First-principles data

r2SCAN molecular dynamics predicts that one impact of a neutral 15 eV Ar atom on Si(100)-(2×1), with one H on each dimer atom (incident along the normal, aimed at a point 0.1 Å from the middle of the widest gap between the top atoms, on a line that passes 1.91 Å from Si 1.2 Å below the top and 0.15 Å from Si 2.5 Å below the top, slab at 0 K, depths below the host's highest atom, negative above it) (remark: one trajectory, not a mean) has a kinetic energy of the projectile (at 50.3 fs) of 2.72 eV, a kinetic energy of the projectile (at 59.1 fs) of 0.58 eV, a kinetic energy of the projectile (at 142.7 fs) of 0.04 eV, a kinetic energy of the projectile (at 268.1 fs) of 0.15 eV, a kinetic energy of the projectile (at 382.5 fs) of 0.72 eV and a kinetic energy of the projectile (at 448.5 fs) of 0.78 eV.

r2SCAN molecular dynamics predicts that one impact of a neutral 50 eV Kr atom on monoclinic HfO₂(-111) after fluorination to a coverage of 18.3 F/nm² (incident along the normal, on a line that passes 1.14 Å from F 1.0 Å above the top and 1.30 Å from Hf 0.5 Å below the top, slab at 0 K, depths below the host's highest atom, negative above it) (remark: one trajectory, not a mean) has a kinetic energy of the projectile (at 39.3 fs) of 17.02 eV, a kinetic energy of the projectile (at 44.7 fs) of 13.16 eV, a kinetic energy of the projectile (at 97.2 fs) of 0.91 eV, a kinetic energy of the projectile (at 160.2 fs) of 2.45 eV, a kinetic energy of the projectile (at 232.2 fs) of 3.52 eV and a kinetic energy of the projectile (at 274.2 fs) of 3.54 eV.